Crystal  Symmetry  Case  Theory  Remark  Result
a-InGaZnO<sub>4</sub> obtained at a quenching rate of 270 K ps⁻¹  -  H atom (neighbours Zn at 1.66 Å (which has 3 O), Zn at 1.71 Å (3 O); nearest O at 2.58 and 2.72 Å) at an O vacancy holding one H (charge +1; as H on metal; the missing O was bonded to 2 In and 2 Zn; nearest metals Zn at 1.8 Å, Zn at 1.8 Å, In at 2.6 Å, In at 2.7 Å and Ga at 2.8 Å)  LAK on r²SCAN geometries  such values missed their lab check, which had only other elements; a learned potential made the glass  nuclear quadrupole coupling constant C_Q of ²H 0.051 MHz; electric field gradient asymmetry parameter 0.64
Si(100)-(2×1), with one H on each dimer atom  -  etch step (*Si)2(*SiH)SiF + HF(g) + H2O(g) → (*Si)2SiF2 + *SiH2 + H2O(g) (HF breaking the Si-Si dimer bond, with H2O as the proton's relay; biaxially strained by -2%), 1.14 nm² cell  rev-vdW-DF2//r²SCAN+rVV10  not checked against measurements  coadsorption energy E<sub>coads</sub> of both reactant molecules (negative = bound) -0.76 eV; E<sub>rxn</sub> (non-interacting products minus non-interacting reactants) -1.34 eV; relative energy of the adsorbed product state (separated reactants = 0) -1.54 eV; desorption energy E<sub>des</sub> of the volatile product 0.20 eV
a-HfO<sub>2</sub> with a surface OH coverage of 6.7 per nm²  -  reaction O-H* + Hf(MeCp)2Me(OMe) → O-Hf(MeCp)2Me* + MeOH (Hf(MeCp)2Me(OMe) = methoxo(methyl)bis(methylcyclopentadienyl)hafnium) at a full inhibitor layer of (dimethylamino)trimethylsilane (bound by SiMe3(NMe2) + H* → SiC3H9* + C2H7N; 2.5 per nm²), 1.19 nm² cell  r²SCAN+rVV10  not checked against measurements; a surface atom is drawn up, over an unknown barrier; one patch of a glass that a learned potential made  reaction energy before product desorption, relative to the separated reactants 1.37 eV; reaction energy to the fully separated products, referenced to the separated reactants 1.35 eV
(2×2)-O_fcc/Ir(111) at θ_O = 0.25  -  C atom (in C4H10Al; bonded to 3 H and C; one of 2 alike) of reacted AlEt3 (split into C4H10Al (on Ir and O) and C2H5 (on O)), coverage 0.98 per nm²  r²SCAN ΔSCF on r²SCAN+rVV10 geometries  its lab check passed, but had no case like this; other products may be lower  C 1s binding energy (referenced to the Fermi level, calibrated to one measured line) 283.93 eV
a free-standing (100) film of 6 cation layers cut from non-polar orthorhombic (Pbcn) ZrO2  -  indexed on a 5.0 × 5.6 × 5.2 Å cell, with 1 H2O taken up on each face per 29 Å² cell  one-shot HSE06 on r²SCAN+rVV10 orbitals and geometries  not checked against measurements  polymorph energy of the bulk from which the slab was cut, measured from the monoclinic (P21/c) bulk 108.6 meV per cation
α-cristobalite SiO2(101) with 4.9 single silanols per nm²  -  N atom (in C6H19AlN3; bonded to 2 C and Al; accepting an H bond from O) of reacted Al(NMe2)3 (turned into C6H19AlN3 (with H from the slab, on O)), coverage 0.61 per nm²  PBEsol ΔSCF on r²SCAN+rVV10 geometries  its lab check passed, but had no case like this; other products may be lower  N 1s BE (vs. E<sub>vac</sub> of the adsorbate-free surface, one-point calibration to experiment) 404.02 eV
HfZrO4  Cmmm  La on Hf's site  hybrid DFT (HSE06)  -  minimum La–O interatomic distance in charge state +1 2.23 Å; magnitude of the La displacement from its lattice site for defect charge +1 0.59 Å; minimum La–O interatomic distance in charge state 0 2.26 Å; magnitude of the La displacement from its lattice site for defect charge 0 0.35 Å; minimum La–O interatomic distance in charge state -1 2.29 Å; magnitude of the La displacement from its lattice site for defect charge -1 0.12 Å
amorphous Si<sub>3</sub>N<sub>4</sub>, surface groups: 4.3 NH<sub>2</sub>/nm² + 4.3 NH/nm²  -  SiHCl3 adsorbed, 1.16 nm² cell  HSE06-D3(BJ)//r²SCAN+rVV10  not checked against measurements; includes a surface proton's move; one patch of a glass that a learned potential made; the slab has a lower form  molecular adsorption energy (negative if bound) -1.15 eV
hexagonal La2O3  P-3m1  vacancy of O next to a vacancy of O, charge -3, spin 3/2, on the O site with 4 La at a mean 2.39 Å and the O site with 4 La at a mean 2.39 Å, about C2h symmetry, nucleus: La with 5 O at 2.40 to 2.90 Å, with the most spin, mean of 2 alike  r²SCAN on HSE06 geometries  hardly checked against measurements for such a metal; the ground state is unsure; the orbital term is left out, and may be large; the isotropic part lacks core polarization  ¹³⁹La isotropic hyperfine coupling constant 196 MHz; anisotropic ¹³⁹La hyperfine coupling constant b (A∥ = a + 2b) 6.66 MHz
rutile-structured TiO<sub>2</sub>  -  (110) film at 0% biaxial strain, space group P42/mnm, the ideal rutile cell's axes a ≤ b  DFT-LDA  the same calculation in PBEsol on the r2SCAN+rVV10 structure missed its lab check  electronic dielectric constant along a 7.44; clamped-ion permittivity along the b axis 7.44; high-frequency dielectric constant along c 8.87
clean molybdenum (110) surface  -  reaction [C4H10N]* + MoO2Cl2 → Cl* + [C4H10N]MoO2Cl* at a full inhibitor layer of butylamine (bound by BuNH2 → C4H10N* + ½ H2; 5.9 per nm²), 1.54 nm² cell  r²SCAN+rVV10  not checked against measurements; the top may be a constrained point on the way into the layer  TS energy relative to separated reactants 1.39 eV
aqueous half-reaction [MoO(OH)4]⁻ + H2O + H⁺ + e⁻ ⇌ [Mo(OH)5(H2O)]⁻  -  -  ωB97M-V/SMD//B3LYP-D4 with 12 explicit outer waters  the method's mean absolute error on like measurements is 0.19 V  standard reduction potential vs. SHE -0.38 V